Calculated properties

[HSE06 on r2SCAN+rVV10 geometries] a vacancy of O at the 180° domain wall on (100) in tetragonal PbTiO3, with a and b clamped to SrTiO3, charge +2, defect at (0.5, 0.5, 0) of the non-polar parent's cell, one defect per 65 Å² of wall, wall moving held flat (remark: not checked against measurements; may not be converged with the cell's length): energy barrier for moving the defect-free domain wall over the same wall area = 0.402 eV
[LDA on r2SCAN+rVV10 geometries] Y in place of Hf paired with a vacancy of O at the 180° domain wall on (100) in polar orthorhombic (Pca21) HfO2, with the tetragonal pattern reversed and the polar layers in register, charge +1, defect at (0, 0, 0) and (0.25, -0.25, 0.25) of the non-polar parent's cell, 3-fold O site, one defect per 51 Å² of wall, wall moving with oxygen crossing the cation plane (remark: not checked against measurements): energy barrier for moving the defect-free domain wall over the same wall area = 0.124 eV
[LDA on r2SCAN+rVV10 geometries] Gd_Hf + V_O complex at the (010)-plane 180° domain wall in Pca2₁ orthorhombic Hf0.5Zr0.5O2, wall: locally Pbca with tetragonal pattern reversed and polar layers in register, cation order: alternating planes along c, charge: +1, defect positions: (0, 0, 0) and (0.25, -0.25, -0.25) in nonpolar parent cell, site: O (CN 3), wall area per complex: 53 Å², wall motion: O crosses cation plane (remark: not checked against measurements): energy barrier for moving the defect-free domain wall over the same wall area = 0.766 eV
[r2SCAN on r2SCAN+rVV10 geometries] vacancy on the O sublattice at the 180° ferroelectric domain wall on (010) in polar orthorhombic (Pca2₁) HfO2, sign-flipped tetragonal distortion, zero polar-layer shift, Pbca-like at the wall, q = +2, defect at x = 0.25, y = 0.75, z = 0.25 of the nonpolar parent cell, 3-fold O site, areal density 1/(106 Å²) on the wall, wall migration with oxygen passing through the plane of cations (remark: not checked against measurements): energy barrier for moving the defect-free domain wall over the same wall area = 1.609 eV
[LDA on r2SCAN+rVV10 geometries] 180° domain wall on (100) in ferroelectric orthorhombic Pca2_1 HfO2 with Ce substituted for Hf at the wall, tetragonal motif maintained across the boundary, polar layers not offset, defect with charge 0 at (0, 0, 0) in the paraelectric parent cell, 51 Å² of boundary per defect, boundary motion via O ions shifting inside their own cation tetrahedra (remark: not checked against measurements; depends on the cell's width): energy barrier for moving the defect-free domain wall over the same wall area = 0.316 eV
[r2SCAN on r2SCAN+rVV10 geometries] Al_Hf + V_O complex at the (010)-plane 180° domain wall in Pca2₁ orthorhombic HfO2, X2^- mode changes sign across the DW, polar layers unshifted (locally Pbca), q = +1, pair at (0, 0, 0) and (0.25, -0.25, -0.25) in the nonpolar reference cell, O_3c site, 1 pair/53 Å² of DW, DW motion by O shifts across the cation plane (remark: not checked against measurements): energy barrier for moving the defect-free domain wall over the same wall area = 0.856 eV
[PBEsol on r2SCAN+rVV10 geometries] Y_Zr + V_O complex at the (010)-plane 180° domain wall in Pca2₁ orthorhombic ZrO2, X2^- mode changes sign across the DW, polar layers unshifted (locally Pbca), q = +1, pair at (0, 0, 0) and (0.25, -0.25, -0.25) in the nonpolar reference cell, O_3c site, 1 pair/54 Å² of DW, DW motion by O shifts across the cation plane (remark: not checked against measurements): energy barrier for moving the defect-free domain wall over the same wall area = 0.650 eV
[r2SCAN+rVV10] Al_Hf + V_O complex at the (100)-plane 180° domain wall in Pca2₁ orthorhombic Hf0.5Zr0.5O2, with the tetragonal pattern reversed and the polar layers in register, cations ordered in planes that alternate along c, charge +1, defect at (0, 0, 0) and (0.25, -0.25, -0.25) of the non-polar parent's cell, 3-fold O site, one defect per 51 Å² of wall, wall moving with oxygen crossing the cation plane (remark: not checked against measurements): energy barrier for moving the defect-free domain wall over the same wall area = 0.112 eV